gallium(II) sulfide (Pnnm), relaxed from P21/c; DFT-PBEsol (remark: doubtful); nearest-neighbor distance averaged over all atoms 2.326 Å; lattice constant a 4.602 Å; cell parameter along the b axis 9.582 Å; minimum distance from Ga to any other atom 2.326 Å
intermetallic La2RhIn8 (P4/mmm), shear strain of +1.5% between the [001] and [110] directions; DFT-r2SCAN; nearest-neighbor distance averaged over all atoms 3.071 Å; shortest Rh nearest-neighbour distance 2.768 Å; distance from rhodium to the furthest atom in its first coordination sphere 2.791 Å
scandium copper oxide ScCuO3 (R-3c), lattice fixed to that of GdCuO3; DFT-PBEsol; nearest-neighbor distance averaged over all atoms 2.008 Å; average nearest-neighbor distance at the 3-coordinate Sc site 2.069 Å
NaCl-type tin(II) telluride, under uniaxial strain of +1.5% in the [111] direction, other dimensions fixed; DFT-r2SCAN; nearest-neighbor distance averaged over all atoms 3.204 Å; shortest Te nearest-neighbour distance 3.204 Å; distance from tellurium to the furthest atom in its first coordination sphere 3.204 Å
V5Ge (P-62m), on the lattice of Ti5Ge; DFT-r2SCAN; nearest-neighbor distance averaged over all atoms 2.829 Å; average nearest-neighbor distance at the 12-coordinate V site 2.857 Å
intermetallic Mo2Co (I4/mcm), under uniaxial strain of -2.25% in the [110] direction, other dimensions fixed; DFT-r2SCAN; nearest-neighbor distance averaged over all atoms 2.465 Å; shortest Mo nearest-neighbour distance 2.490 Å; distance from molybdenum to the furthest atom in its first coordination sphere 3.144 Å
NbMoRu2Co2 (Cm), -1.5% biaxial strain in the (001) plane, other dimensions held; DFT-r2SCAN; nearest-neighbor distance averaged over all atoms 2.544 Å; shortest Nb nearest-neighbour distance 2.533 Å; distance from niobium to the furthest atom in its first coordination sphere 2.950 Å
Ca6As3P (Cm), on the lattice of Sr6As3P; DFT-PBEsol; nearest-neighbor distance averaged over all atoms 2.983 Å; mean first-shell distance ⟨R⟩ for the Ca site 3.455 Å
iron(II,III) sulfide (R-3m); rVV10 (remark: doubtful); nearest-neighbor distance averaged over all atoms 2.275 Å; mean first-shell distance ⟨R⟩ for the Fe site 2.291 Å
Mg2Zn2S2TeSe (Pm), lattice fixed to that of Mg2Cd2S2TeSe; DFT-HSE06; nearest-neighbor distance averaged over all atoms 2.548 Å; average nearest-neighbor distance at the 4-coordinate Zn site 2.581 Å
intermetallic Ta2W3 (R-3m), under uniaxial strain of -4.5% in the [0001] direction, other dimensions fixed; DFT-r2SCAN; nearest-neighbor distance averaged over all atoms 2.651 Å; shortest Ta nearest-neighbour distance 2.657 Å; distance from tantalum to the furthest atom in its first coordination sphere 2.782 Å
TiVGe2 (Pmm2), +3% biaxial strain in the (100) plane, other dimensions held; DFT-r2SCAN; nearest-neighbor distance averaged over all atoms 2.706 Å; shortest V nearest-neighbour distance 2.695 Å; distance from vanadium to the furthest atom in its first coordination sphere 3.000 Å
Ru5Pd2Si2Ge2 (P3m1), lattice fixed to that of Ru5Ni2Si2Ge2; DFT-PBEsol; nearest-neighbor distance averaged over all atoms 2.443 Å; mean first-shell distance ⟨R⟩ for the Pd site 2.691 Å
intermetallic ScAu6Zn (P4/mmm), lattice fixed to that of TiAu6Zn; DFT-PBEsol; nearest-neighbor distance averaged over all atoms 2.813 Å; average nearest-neighbor distance at the 12-coordinate Sc site 2.884 Å
BePbPSb (Cc), lattice fixed to that of BeSnPSb; DFT-r2SCAN; nearest-neighbor distance averaged over all atoms 2.332 Å; average nearest-neighbor distance at the 4-coordinate Pb site 2.741 Å
lithium uranium oxide Li4UO5 (I4/m), +2.25% biaxial strain in (001), no Poisson relaxation; DFT-r2SCAN; nearest-neighbor distance averaged over all atoms 2.039 Å; shortest U nearest-neighbour distance 2.027 Å; distance from uranium to the furthest atom in its first coordination sphere 2.220 Å
scandium aluminum indium silicide Sc4AlInSi4 (P4/m), shear strain of +6.75% between the [110] and [001] directions; DFT-r2SCAN; nearest-neighbor distance averaged over all atoms 2.556 Å; shortest Al nearest-neighbour distance 2.577 Å; distance from aluminum to the furthest atom in its first coordination sphere 2.579 Å
FeCoMn4 (P21/m), on the lattice of FeCoNi4; DFT-r2SCAN (remark: doubtful); nearest-neighbor distance averaged over all atoms 2.442 Å; average nearest-neighbor distance at the 12-coordinate Mn site 2.481 Å
intermetallic Hf2Rh (I4/mmm), lattice fixed to that of Ti2Rh; DFT-r2SCAN; nearest-neighbor distance averaged over all atoms 2.660 Å; average nearest-neighbor distance at the 14-coordinate Hf site 2.898 Å
HfPt2S2Se4 (P-3m1), on the lattice of TiPt2S2Se4; r²SCAN+D3(BJ); nearest-neighbor distance averaged over all atoms 2.503 Å; average nearest-neighbor distance at the 6-coordinate Hf site 2.535 Å
hafnium zirconium platinum antimonide Hf3Zr3PtSb2 (P-62m), +1% biaxial strain in (11-20), no Poisson relaxation; DFT-r2SCAN; nearest-neighbor distance averaged over all atoms 2.865 Å; shortest Hf nearest-neighbour distance 2.684 Å; distance from hafnium to the furthest atom in its first coordination sphere 2.687 Å
lead magnesium zinc selenide PbMg2ZnSe4 (Pm), lattice fixed to that of PbCd2ZnSe4; DFT-r2SCAN; nearest-neighbor distance averaged over all atoms 2.587 Å; average nearest-neighbor distance at the 4-coordinate Mg site 2.650 Å
AsNS2Cl6 (Immm), lattice fixed to that of SbNS2Cl6; HSE06+D3; nearest-neighbor distance averaged over all atoms 2.017 Å; average nearest-neighbor distance at the 6-coordinate As site 2.250 Å
intermetallic BaCaZn2Bi4 (Imma), lattice fixed to that of BaCaCd2Bi4; DFT-PBEsol; nearest-neighbor distance averaged over all atoms 3.099 Å; average nearest-neighbor distance at the 12-coordinate Zn site 3.274 Å